First-principles data

According to HSE06, the (010) surface plane of MgCdSSe (space group #26) (14.4 Å thick) has a calculated direct gap E_g,dir of 2.742 eV.
At the PET-OMAD-S (machine-learned potential) level, Ca2YZn3 (space group P4/mmm) shows a G_VRH of 27.49 GPa, an E_Hill of 68.22 GPa, a C11 of 68.06 GPa, a C12 of 31.99 GPa, a C13 of 30.99 GPa and a C33 of 70.46 GPa.
According to PET-OMat-S (machine-learned potential), the (001) surface plane of NbV₂Ga₂ (space group #12) (9.7 Å thick) has a surface energy per unit area of 2.23 J/m2.
According to SevenNet-0 (machine-learned potential), Sr₆Rh₂Ag (space group #162) has a C44 of 9.00 GPa, a Poisson's ratio (Hill) of 0.324, a polycrystalline longitudinal elastic wave velocity v_l of 2.921 km s⁻¹, a v_t (polycrystal) of 1.491 km s⁻¹ and an elastic Debye temperature θ_D of 145.3 K.
According to LDA+U, plutonium trichloride (PuCl₃) (space group #176) has a maximum local spin moment of 4.780 μ_B.
According to PBEsol, the (110) surface plane of MgSc₃Ru₂ (space group #123) (4.5 Å thick) has a work function φ of 3.83 eV.
At the r2SCAN level, a Zr substitutional on Nb (ZrNb) (15-fold site) in Nb₅AlSn₂ (space group #15) (1 out of 20) (remark: doubtful: the cells may differ in a second way, such as a distortion that only some of them made, so their differences needn't come from the stated change) shows an a-axis length of 11.93 Å, a length of lattice vector b of 10.72 Å and a unit-cell parameter c of 5.199 Å.
According to PBEsol, Zn₃Hg₅Se₄Te₄ (space group #8) has a ΔH_f of -0.27 eV atom⁻¹.